Pb7SSe5Te in R3m by PET-OMat-S (machine-learned potential) => ΔE_f -0.5 eV/atom
hexagonal FeCoSi in P63/mmc by MACE-MPA-0 (machine-learned potential) => ΔE_f -0.4 eV/atom
hexagonal Zr6SnBi2 in P-62m by r2SCAN+SOC => ΔE_f -0.4 eV/atom
trigonal Sc2CdGeO5 in P3m1 by LDA (remark: doubtful: it includes the strain energy of another functional's geometry) => ΔE_f -2.5 eV/atom
tetragonal Ni8CuAg in P4/m by MACE-MPA-0 (machine-learned potential) => ΔE_f 0.1 eV/atom
Li2TaNbO6 in R3 by RPA@r2SCAN => ΔE_f -2.8 eV/atom
monoclinic Ca2CuGe2 in C2/m by MACE-MPA-0 (machine-learned potential) => ΔE_f -0.5 eV/atom
hexagonal Y3Au2Ag3 in P-62m by SG4 => ΔE_f -0.5 eV/atom